NaAlPH (space group P6_3mc), neutral copper interstitial (Cu_i), supercell of 72 atoms; PBEsol (remark: doubtful); total spin moment ms of the cell 0.155 Bohr magnetons; largest atomic spin magnetic moment 0.001 Bohr magnetons